DFT results

We ran PBEsol ΔSCF on HSE06 geometries on a Si atom (bonded to 4 O at 1.61 to 1.63 Å; 5.5 Å into the amorphous SiO2 from the interface) in a stack of SiO<sub>2</sub>/Si(110) (remark: atoms' shifts narrowly missed their lab check; one small model of the interface; the frozen core made Si's shifts 12% too large in test molecules; includes this model's interface dipole) and found that its ΔBE(Si 2p) vs. the mean in the Si interior is 3.61 eV, its Si 2p XPS shift (initial-state part, referenced to the average peak position inside the Si) is 1.26 eV and its final-state (relaxation) component of the Si 2p chemical shift referenced to the mean peak position inside the silicon is 2.35 eV.